- Cu3Sn2Bi (P63/mmc), Ge substituting for Sn, 1 in 12: DFT-LDA (remark: doubtful: it includes the strain energy of another functional's geometry) ΔE_sub 0.3 eV